Calculated properties

NaO (space group P42/mmc) by DFT-PBEsol -> frequency of the lowest Γ-point optical mode (negative values denote imaginary frequencies) -792.1 cm^-1